First-principles data

With HSE06, we obtain for Si substituting for P (site 2 of 3) in Ga7NP3As3 (space group Cm) (1 in 9) (remark: doubtful: the cells may differ in a second way, such as a distortion that only some of them made, so their differences needn't come from the stated change) a substitution energy of 0.98 eV.
Calculations on a sheet of Hf2TaS5Te (space group Cm) (1 layer) with LDA yield a density of states within about 0.2 eV of the Fermi level of 0.368 states/eV per atom.
Calculations on Ni3CoFe2 (space group Cmmm, #65) with r2SCAN+rVV10 yield a density of states within about 0.2 eV of the Fermi level of 0.501 states/eV per atom, a spin polarisation near the Fermi level of -47.67 % and a largest spin moment on one atom of 3.071 μB.
Calculations on the (110) face of Au4Ca5Ge (space group P4/mmm, #123) (7.5 Å thick film) with PBEsol yield a surface energy of 0.72 J/m².
With r2SCAN, we obtain for AlMn2 (space group Fmmm, #69) a volume of 11.3 Å³ per atom.
With r2SCAN+SOC, we obtain for the (110) surface of ScAgZn2 (space group F-43m) (6.8 Å film) a work function of 4.04 eV.
Calculations on the (110) surface of Zr2Ti3Ni2 (space group C2/m) (14.3 Å film) with PET-OMat-S (machine-learned potential) yield a surface energy of 1.98 J/m².
Calculations on Bi on the Ge site in L12 Ni3Ge (space group Pm-3m, #221) (sublattice concentration 1/8) with PBEsol yield a substitution energy of 2.17 eV.
With HSE06, we obtain for a 2D sheet of In2TeS (remark: doubtful) an electron affinity of 4.50 eV.
Calculations on the (100) face of AlInMg (space group P4/nmm, #129) (6.2 Å thick film) with LDA yield a calculated band gap of 0.00 eV.
Calculations on Pb substituting for Ga (5-fold site) in La2Pt4NiGa3 (space group C222) (1 in 9) with PBEsol yield a substitution energy of 1.45 eV.
Calculations on cupric sulfide (CuS) (space group F-43m, #216) with GAM yield a density of states within about 0.4 eV of the Fermi level of 0.885 states/eV per atom.
With HSE06+D3(BJ), we obtain for a neutral vacancy on the F sublattice (site 2 of 2) in SnI2O6F2 (space group P21, #4) (44 atoms per supercell, pure elements as reference) (remark: doubtful: it includes the strain energy of another functional's geometry) a defect formation energy of 4.56 eV.
With PET-OMat-S (machine-learned potential), we obtain for ZnRh4Sc2Ge (space group C2/m, #12) a volume of 15.1 Å³ per atom.
With mBEEF, we obtain for the (110) face of NiPdHf (space group I4mm, #107) (6.9 Å thick film) (remark: doubtful: it includes the strain energy of another functional's geometry) a surface energy of 1.55 J/m².
With HSE06, we obtain for the (010) surface of SmSeO3Cl (space group Pnma) (7.1 Å film) a calculated band gap of 3.57 eV.
Calculations on the (100) face of CrV7 (space group I4/mmm, #139) (6.2 Å thick film) with HSE06 yield a work function of 4.99 eV.
With r2SCAN, we obtain for a (110) surface slab of AlNiP (thickness ≈ 12 Å, indices referred to the ordered cell, In substituted for the outermost Al) a work function of 4.29 eV.
With DD-PBE0, we obtain for GaAl4P2As3 (space group R3m) a calculated widest gap near the Fermi level of 1.875 eV and a calculated gap between filled and empty levels of 1.875 eV.
With HSEsol, we obtain for neutral O in an interstitial position in Pd6SrSi4 (space group P-6m2, #187) (simulation box of 33 atoms) a density of states within about 0.4 eV of the Fermi level of 0.285 states/eV per atom.
With MACE-MPA-0 (machine-learned potential), we obtain for Cd3Zn2SeTe2S2 (space group Pm) a shear modulus (Hill average) of 16.47 GPa, a Young's modulus (Hill average) of 43.91 GPa, a highest zone-centre vibration of the computed cell of 254.3 cm⁻¹, an energy of mixing from Cd3Zn2SeTe4 and Cd3Zn2SeS4 in the R3m structure of 26.18 meV/atom, a Poisson's ratio (Hill average) of 0.333 and a longitudinal speed of sound in a polycrystal of 3.600 km/s.
Calculations on the (100) face of BiPd4As3 (space group Imm2, #44) (9.7 Å thick film) with r2SCAN+SOC (remark: doubtful: it includes the strain energy of another functional's geometry) yield a surface energy of 0.68 J/m².
With r2SCAN, we obtain for a 2D sheet of GaInSe3 (space group C2/m, #12) (2-layer) (remark: doubtful) a hole mass (harmonic mean over directions) of 1.756 m_e.
Calculations on a (100) surface slab of Zn2Mg2Ca3 (thickness ≈ 11 Å, indices referred to the ordered cell, Al substituted for the outermost Mg) with r2SCAN yield a work function of 3.42 eV.